DFT results

Q: What does r2SCAN give for the (110) surface of CaGeN [P4/nmm]?
A: The work function φ is 2.89 eV.